Task: estimate the HSE12s result for tetragonal Al₃MoNbTi₃ (P4mm).
Answer: theoretical band gap 0.00 eV